Simulation summary

According to HISS, Co2Pd2Cu [I4mm] has a magnetic moment of 0.85 μB per atom.

According to r2SCAN, ilmenite-type zinc metastannate [R-3, rhombohedral] (-1% strain applied along the [0001] axis) has an average electron effective mass of 0.22 m₀.

According to PBEsol, Ir2O8TiW [Cmm2, orthorhombic] ((100)-plane biaxial strain: -0.5%) has an atomic volume of 10.8 A^3/atom.

According to PET-OMat-S (machine-learned potential), Mo4TaTi [Cmmm, orthorhombic] has a wavenumber of the lowest-lying optical phonon at the Brillouin zone centre (negative if imaginary) of 147.4 cm^-1.

At the SOGGA level, Au2InBi3 [Amm2] shows a calculated band-gap energy of 0.00 eV.

According to r2SCAN, CoRhNi4Al8 [P2/m] has a formation energy from the elements of -0.71 eV per atom.

At the r2SCAN level, Ba2GaNbO6 [Fm-3m, cubic] (remark: doubtful) shows a reciprocal of the direction-averaged inverse hole effective mass of 1.318 m₀.

At the PBEsol level, LiRh7 [Fm-3m, cubic] shows a wavenumber of the lowest-lying optical phonon at the Brillouin zone centre (negative if imaginary) of 109.3 cm^-1.

At the MACE-MPA-0 (machine-learned potential) level, Ag2CdPbSSe3 [Amm2, orthorhombic] shows a formation energy from the elements of -0.24 eV per atom.

According to r2SCAN+D3(BJ), C6H4BCl3N2Te [C2/m, monoclinic] (at the lattice parameters of C6H4BCl3N2Se) has a calculated band-gap energy of 1.36 eV.

According to SOGGA11, NiPdPt2Sc4 [R-3m, rhombohedral] has a DOS near E_F (about ±0.2 eV) of 0.641 states/eV per atom.

According to r2SCAN, CuIn2O6Pt [R3, rhombohedral] has a calculated band-gap energy of 0.00 eV.

At the PBEsol0 level, Cs2LiTiCl6 [P-3m1] shows a calculated band-gap energy of 3.26 eV.

At the rigid-ion Morse (force field) level, Sr3Ge2O7 [I4/mmm] (-1.5% uniaxial strain along [110]) shows a ΔE vs. the undeformed cell of 2.189 meV atom⁻¹ and a uniaxial normal stress (compression negative) of -3.853 GPa.

According to PET-OMat-S (machine-learned potential), MoNb4Ta4 [I4/mmm, tetragonal] has an atomic volume of 17.9 A^3/atom.

According to GW (G₀W₀@r2SCAN), As4BGa4P [Imm2, orthorhombic] has a calculated min. direct gap of 0.876 eV.